Formula & Space group & System & Method & Remark & E$_{vac}$ − E$_{VBM}$ [eV] & lab value \\
\hline
NaNbO2 & P63/mmc & (11-20) surface, 7.4 Å film & revPBE & - & 1.94 & - \\
iron diselenide (FeSe$_{2}$) & Pa$\bar{3}$ & (001) slab, d$_{slab}$ = 5.7 Å & r2SCAN & doubtful & 4.99 & - \\
ZrHfS$_{3}$Se & - & two-dimensional crystal & LDA & - & 6.08 & - \\
β-platinum(II) iodide(001) surface & P2$_{1}$/c & d$_{slab}$ = 13.6 Å & HSE06@PBE & - & 6.37 & - \\
SnSSe & - & two-dimensional crystal & HSE06@PBE & doubtful & 6.54 & - \\
tungsten disulfide (WS$_{2}$) & - & two-dimensional crystal & PBEsol & - & 5.70 & - \\
SnCd2F6 & I4/mmm & (100) surface, 4.0 Å film & PBE & - & 5.98 & - \\
Ga$_{2}$In$_{2}$SeS$_{3}$ & - & two-dimensional crystal & PBEsol+D3 & doubtful & 6.19 & - \\
TiGeO$_{4}$(010) surface & Cmmm & d$_{slab}$ = 9.8 Å & PBEsol & - & 7.52 & - \\
hexagonal sodium antimonide(0001) surface & P6$_{3}$/mmc & d$_{slab}$ = 9.5 Å & r2SCAN & - & 2.91 & Na3Sb (P63/mmc): ionisation energy 3.1 eV (film, effective photoemission threshold of photocathode) \\
alpha-NaS & P-62m & (10-10) surface, 4.4 Å film & PBEsol & - & 3.54 & - \\
PbBrI & R3m & two-dimensional crystal, 2-layer & rSCAN & doubtful & 6.66 & - \\
SnPtS4 & P2/m & sheet, 1 layer & LDA & - & 6.24 & - \\
GeSiCSn(11$\bar{2}$0) surface & P3m1 & d$_{slab}$ = 3.7 Å & LDA & - & 5.00 & - \\
VGaC2(11-20) surface & No. 186 & film thickness 8.2 Å & PBEsol & - & 4.48 & - \\
zinc oxide (ZnO) & - & (10$\bar{1}$0)-oriented film, thickness ≈ 11 Å, Cd substituted for the outermost Zn & PBEsol & - & 5.13 & - \\